Calculated properties

| Formula | System | Functional | Remark | Nuclear quadrupole coupling constant C_Q of ⁷¹Ga [MHz] | Asymmetry parameter η of the electric field gradient tensor |
|---|---|---|---|---|---|
| amorphous InGaZnO₄ with a low mass density of 5.24 g cm⁻³ | Ga atom (with a share of the trapped electrons; neighbours O at 1.84, 1.86 and 2.02 Å; nearest metal In at 2.64 Å; 1.48 Å from the defect) at an O vacancy (charge 0; the missing O was bonded to 1 In, 1 Ga and 2 Zn; nearest metals Ga at 1.5 Å, In at 1.9 Å, Zn at 2.4 Å, Zn at 2.5 Å and Zn at 3.6 Å) | LAK on r²SCAN geometries | such values missed their lab check; a learned potential made the glass | 24.8 | 0.38 |